DFT results

Q: What does r²SCAN give for L21 AlCo₂Fe?
A: The root-mean-square displacement of Co along one axis at 298 K is 0.059 angstrom, the root-mean-square displacement of Fe along one axis at 298 K is 0.057 angstrom and the root-mean-square displacement of Al along one axis at 298 K is 0.064 angstrom.

Q: What does r²SCAN+U give for BaNiO₈P₂ in P-3 (at 600 K)?
A: The median group speed of heat-carrying modes in the direction of poorest heat conduction is 2.3 km s⁻¹ and the median heat-carrier lifetime in the least thermally conductive direction is 4.6 ps.

Q: What does r²SCAN+rVV10 and r²SCAN give for In₃Sc₂Se₆Y in C2/m?
A: The wavenumber of the most intense infrared band is 172 cm⁻¹, the intensity of the strongest IR band is 1119 km/mol, the total infrared absorption intensity is 5346 km/mol and the largest ω_LO among the polar modes is 277 cm⁻¹.

Task: estimate the r²SCAN+rVV10 and r²SCAN result for Ba2LaGaSe5 in P-1.
Answer: wavenumber of the most intense infrared band 138 cm⁻¹, intensity of the strongest IR band 368 km/mol, total infrared absorption intensity 1834 km/mol and largest ω_LO among the polar modes 280 cm⁻¹